Ca<sub>6</sub>SiGeO<sub>2</sub> [Imm2]
functional: r2SCAN0
energy of mixing from Ca3SiO and Ca3GeO in the Imma structure: 0.019 meV/atom